[DFT (PBEsol)] HfRhCuAl (F4̄3m): lowest optical-branch frequency at the BZ center (negative for an imaginary mode) = 112.2 cm⁻¹
[DFT (PBEsol)] FeIr4Rh3 (C2/m): lowest optical-branch frequency at the BZ center (negative for an imaginary mode) = 84.40 cm⁻¹
[PET-OMAD-S (machine-learned potential)] Nb8Ir (I4/mmm): lowest optical-branch frequency at the BZ center (negative for an imaginary mode) = 94.29 cm⁻¹
[rVV10] Nb₂Sn₃S₁₀ (C2/m): lowest optical-branch frequency at the BZ center (negative for an imaginary mode) = -89.46 cm⁻¹
[PET-OMAD-S (machine-learned potential)] La₂AgGa₁₀ (C2/m) (remark: doubtful: this method may have relaxed the cell to another structure than the given one): lowest optical-branch frequency at the BZ center (negative for an imaginary mode) = -46.91 cm⁻¹
[DFT (PBEsol)] Ir₃CoSi₂ (Pmc2₁): lowest optical-branch frequency at the BZ center (negative for an imaginary mode) = 88.40 cm⁻¹
[PET-OMat-S (machine-learned potential)] YNiGeSi (Cmcm): lowest optical-branch frequency at the BZ center (negative for an imaginary mode) = 69.49 cm⁻¹
[DFT (PBEsol)] RuRh₂Ga₃ (P4/mmm): lowest optical-branch frequency at the BZ center (negative for an imaginary mode) = 83.12 cm⁻¹